Calculated properties

According to r²SCAN, intermetallic Zr2Co3Sn2 [R3m, #160] has a crystal density of 8.37 g/cm3, a decomposition energy (negative if stable) of 16 meV per atom, a cohesive energy Ec of 4.99 eV per atom and a DOS at the Fermi level of 0.62 per eV per atom.
According to r²SCAN, intermetallic Co3Zn4 [P-3m1, #164] has a bulk modulus B0 of 131 GPa.
At the r²SCAN level, ScHf4N5 (scandium hafnium nitride) [R-3m, #166] shows a crystal density of 11.93 g/cm3, a decomposition energy (negative if stable) of 22 meV per atom, a cohesive energy Ec of 7.32 eV per atom and a DOS at the Fermi level of 0.28 per eV per atom.
At the r²SCAN level, Li2Mo3S4 (lithium molybdenum sulfide) [P-1, #2] shows a bulk modulus B0 of 67 GPa.
According to r²SCAN, the intermetallic CsBaAu2Al(010) surface [Cmcm, #63] has a surface energy per unit area of 0.0 J/m^2.
At the r²SCAN level, ScNb2O6 [P21/c] shows an enthalpy of formation of -3.1 eV per atom.
At the r²SCAN level, Ba5Cr2O7 (barium chromium oxide) [Immm, #71] shows a magnetic moment of 0.0 μB/atom.
At the GGA-PBEsol level, the intermetallic LaNiZn(21-31) surface [P-62m, #189] (no spin) shows a surface energy per unit area of 1.2 J/m^2.
According to r²SCAN+rVV10, SnTeO4F2 [P-421m, #113] has a crystal density of 5.88 g/cm3, a decomposition energy (negative if stable) of 29 meV per atom and a cohesive energy Ec of 4.06 eV per atom.
At the r²SCAN level, the (112) face of LiBeVO4 (lithium beryllium vanadium oxide) [I-4, #82] shows a surface energy per unit area of 0.7 J/m^2.
At the PBEsol, with faces that a learned potential relaxed and DFT didn't level, intermetallic TiCd2 [P-3m1, #164] (face: (0 0 1)) shows an E_form of a 5 nm particle from MLFF-relaxed slabs not re-relaxed in DFT of 0.217 eV per atom.
At the r²SCAN level, the A15 Mo3Sn(210) surface [Pm-3n, #223] shows a surface energy per unit area of 2.4 J/m^2.
According to r²SCAN+U, MgFe5V6O24 (magnesium iron vanadium oxide) [P-1, #2] (element: O) has a formation energy of a surface O vacancy of -0.06 eV.
According to r²SCAN+rVV10, the Cs2(N3)I(100) surface [P4/mbm, #127] has a surface energy per unit area of 0.2 J/m^2.
At the r²SCAN+rVV10 level, Cs3SeS4 [C2] shows a crystal density of 3.80 g/cm3, a decomposition energy (negative if stable) of 48 meV per atom and a cohesive energy Ec of 3.09 eV per atom.
According to r²SCAN, intermetallic HfZnGa5 [P4/mmm, #123] has a shear modulus of 36 GPa and an elastic modulus (E) of 95 GPa.
According to r²SCAN, the (201) face of Ta3B2 (tantalum boride) [P4/mbm, #127] has a vacuum work function of 4.5 eV.
At the r²SCAN level, the Ba10CuB5N12(001) surface [P4/mmm, #123] (remark: may be polar) shows a surface energy per unit area of 0.6 J/m^2.
At the r²SCAN level, the (100) surface of NiGe2O6 [Pnma] (no spin) shows a surface energy per unit area of 1.1 J/m^2.
According to HSE06, ScB3C3 [P63/mcm] has a theoretical energy gap of 0.0 eV.
At the r²SCAN level, YSi3 (yttrium silicide) [I4/mmm, #139] shows a bulk modulus B0 of 93 GPa.
At the GGA-PBEsol level, the intermetallic Zr2VAl3(11-23) surface [R-3m, #166] shows a surface energy per unit area of 2.0 J/m^2.
According to r²SCAN, the (310) surface of NaGe [I41/a] has a surface energy per unit area of 0.4 J/m^2.
At the r²SCAN level, Zr2RhB5 [R-3m] shows a bulk modulus B0 of 241 GPa.